monoclinic K2Ni2Si2O7 (C2/m, No. 12) by r2SCAN+U -> largest atomic moment 1.68 μB, magnetisation 0.00 T, lead of parallel spins over the best other order -1 meV per magnetic atom
α-Sr2VO4 (I4/mmm, No. 139) by r²SCAN (remark: the magnetic order is undecided) -> largest atomic moment 0.79 μB, magnetisation 0.13 T, size of the spin polarisation at Fermi level 99 %, lead of parallel spins over the best other order -0.1 meV per magnetic atom
monoclinic RuTaO5 (P2/c, No. 13) by r²SCAN -> largest atomic moment 1.06 μB, magnetisation 0.00 T, lead of parallel spins over the best other order -165 meV per magnetic atom
Bi2Mn3InO11 (Pn-3) by HSE (remark: the magnetic order is undecided) -> largest atomic moment 2.60 μB, magnetisation 0.52 T, lead of parallel spins over the best other order 47 meV per magnetic atom
orthorhombic NaCu2Ta4O12 (Immm, No. 71) by r²SCAN (remark: the magnetic order is undecided) -> largest atomic moment 0.40 μB, magnetisation 0.05 T, size of the spin polarisation at Fermi level 100 %, lead of parallel spins over the best other order 1.2 meV per magnetic atom
tetragonal Ag3SiO4 (P4/nmm, No. 129) by r²SCAN -> largest atomic moment 0.20 μB, magnetisation 0.09 T, size of the spin polarisation at Fermi level 18 %, lead of parallel spins over the best other order 8 meV per magnetic atom
monoclinic Fe3As2 (C2/m, No. 12) by r²SCAN -> largest atomic moment 2.92 μB, magnetisation 0.80 T, size of the spin polarisation at Fermi level 11 %, lead of parallel spins over the best other order -39.6 meV per magnetic atom
hexagonal MnNiAs (P-62m, No. 189) by r²SCAN -> largest atomic moment 3.80 μB, magnetisation 0.00 T, size of the spin polarisation at Fermi level 0.00 %, lead of parallel spins over the best other order -23 meV per magnetic atom
tetragonal NiPt2Zn (P4/mmm, No. 123) by r²SCAN -> largest atomic moment 0.90 μB, magnetisation 0.26 T, size of the spin polarisation at Fermi level 38 %, lead of parallel spins over the best other order 6 meV per magnetic atom
tetragonal Fe3CuAl4 (P4/mmm, No. 123) by r²SCAN (remark: the magnetic order is undecided) -> largest atomic moment 2.48 μB, magnetisation 0.27 T, size of the spin polarisation at Fermi level 33 %, lead of parallel spins over the best other order -64 meV per magnetic atom
orthorhombic NiTh2N3 (Immm, No. 71) by r²SCAN (remark: the magnetic order is undecided) -> largest atomic moment 0.48 μB, magnetisation 0.00 T, size of the spin polarisation at Fermi level 0.00 %, lead of parallel spins over the best other order -1 meV per magnetic atom
orthorhombic CaLaN3 (Cmcm, No. 63) by r²SCAN -> largest atomic moment 0.26 μB, magnetisation 0.00 T, size of the spin polarisation at Fermi level 0.00 %, lead of parallel spins over the best other order -37 meV per magnetic atom
cubic ZrPtIn (F-43m, No. 216) by r²SCAN -> largest atomic moment 0.33 μB, magnetisation 0.17 T, size of the spin polarisation at Fermi level 81 %, lead of parallel spins over the best other order 22 meV per magnetic atom
hexagonal Fe10Ga3Sb4 (P63/m, No. 176) by r²SCAN -> largest atomic moment 2.75 μB, magnetisation 1.10 T, size of the spin polarisation at Fermi level 31 %, lead of parallel spins over the best other order 5 meV per magnetic atom
rhombohedral KZr2O2N (R-3m, No. 166) by r²SCAN -> largest atomic moment 0.11 μB, magnetisation 0.04 T, size of the spin polarisation at Fermi level 48 %, lead of parallel spins over the best other order 5 meV per magnetic atom
monoclinic YFe2O5 (P21/c, No. 14) by r2SCAN+U -> largest atomic moment 3.79 μB, magnetisation 0.00 T